crystal & space group & case & method & maximum host-atom displacement [Å] \\
\hline
SnO$_{2}$ & Pbca & Sn$_{i}$ (q = 0) defect, 48-atom host supercell & DFT-PBEsol & 0.684 \\
CdGeNAs & P3m1 & N$_{i}$ (q = 0) defect, 36-atom host supercell & DFT-PBE & 0.866 \\
Zr3Si3N8 & R3 & neutral N vacancy (next to 1 Si), 28-atom cell & DFT-PBEsol & 0.518 \\
Al$_{2}$In$_{3}$P$_{5}$ & Imm2 & Cu$_{i}$ (q = 0) defect, 30-atom host supercell & DFT-PBEsol & 0.112 \\
AlIn$_{3}$As$_{4}$ & R3m & As$_{i}$ (q = 0) defect, 32-atom host supercell & DFT-PBE & 1.357 \\
ZrC & R3m & Zr$_{i}$ (q = 0) defect, 28-atom host supercell & rev-vdW-DF2 & 1.947 \\
rutile NiF$_{2}$ & - & F$_{i}$ (q = 0) defect, 24-atom host supercell & DFT-PBE & 1.116 \\
NbSi$_{2}$C$_{3}$ & I$\bar{4}$m2 & Cu$_{i}$ (q = 0) defect, 30-atom host supercell & DFT (r2SCAN) & 0.269 \\